According to PBEsol+DMFT at 600 K with a fixed double counting, paramagnetic, TiV2O4 (Fd-3m, no. 227) (double counting: fixed, bands: pbesol, kelvin: 600) has a max. long-lived local moment mz (DMFT, PM phase) of 2.82 μB and a max. local √⟨m_z²⟩ (DMFT) of 2.92 μB.